| Compound | Space group | Case | Functional | Remark | Result | experiment |
|---|---|---|---|---|---|---|
| isolated slab with 6 metal-atom layers built from bulk ferroelectric Pca21 Hf₀.₅Zr₀.₅O₂ in the (100) orientation | - | polar axis c, Hf and Zr in alternate planes, bare | one-shot HSE06 on r2SCAN+rVV10 orbitals and geometries | not checked against measurements; it may have no barrier to the lower form; only metastable | surface energy (mean of both faces) 1.45 J/m²; energy relative to the bulk monoclinic (P21/c) phase 451.2 meV per cation | - |
| a free-standing (100) film of 6 cation layers cut from rutile (P42/mnm) GeO2 | - | 2×2 cell, with 3 H2O taken up on each face per 51 Å² cell | r2SCAN on r2SCAN+rVV10 geometries | the same calculation in r2SCAN+rVV10 missed its lab check | surface energy (mean of both faces, relative to the crystal and free H2O at 0 K) 0.11 J/m²; energy change from the bare film (per H2O taken up, negative if favorable) -1.140 eV | - |
| a free-standing (112) film of 8 cation layers cut from tetragonal (P42/nmc) HfO2 | - | indexed on a 3.6 × 3.6 × 5.2 Å cell, with 3 × (O replaced by 2 F) on each face per 36 Å² cell | one-shot HSE06 on r2SCAN+rVV10 orbitals and geometries | not checked against measurements; it may have no barrier to the lower form; only metastable | surface energy (mean of both faces, relative to the crystal and free HF and H2O at 0 K) -0.96 J/m²; energy relative to the bulk monoclinic (P21/c) phase and free HF and H2O at 0 K -116.4 meV per cation | - |
| (557)-oriented Co surface | Fm3̄m, no. 225 | unreconstructed, vicinal to (111) | DFT-PBEsol | not checked against measurements | surface energy 2.71 J/m² | Co (Fm-3m): mean surface energy 1.95 J/m² (solid-vapour, near melting point) |